Ca1 S4 Sr3 (Cmmm), holes | HSE06 + spin-orbit coupling | Seebeck coefficient at 300 K (doping 1e+18 per cm³) 529 μV/K | Seebeck coefficient at 300 K (doping 1e+19 per cm³) 333 μV/K | Seebeck coefficient at 300 K (doping 1e+20 per cm³) 158 μV/K | Seebeck coefficient at 300 K (doping 1e+21 per cm³) 62 μV/K
tantalum dioxide (I4₁/a) | HSE | electronic permittivity 6.81 | refractive index 2.61 | birefringence 0.265 | reflectance below the gap 0.199 | electronic polarisability 5.53 Å³ per formula unit